Simulation summary

formula & space group & system & theory & remark & ⁷⁵As isotropic hyperfine coupling constant a_iso [MHz] & ⁷⁵As anisotropic hyperfine constant b (A∥ = a + 2b) [MHz] \\
\hline
zinc-blende GaAs & F-43m & Si on Ga's site next to interstitial H, charge +1, spin 1/2, about C3v symmetry, nucleus: As with 4 Ga at 2.44 to 2.45 Å, 8.5 Å from the atom with the most spin, mean of 3 alike & DFT-HSE06 & this charge is never the stable one; the isotropic part lacks core polarization; in a test radical the isotropic part was over 25% off the all-electron value & 14.7 & 2.28 \\
wurtzite GaN & P63mc, no. 186 & As_N-H_i, charge 0, spin 1/2, about Cs symmetry, nucleus: As with 4 Ga at 2.27 to 2.30 Å, part of the defect, 3.21 Å from the atom with the most spin & PBEsol on HSE06 geometries & this charge is never the stable one; the isotropic part lacks core polarization; in a test radical the isotropic part was over 25% off the all-electron value & 13.7 & 0.80 \\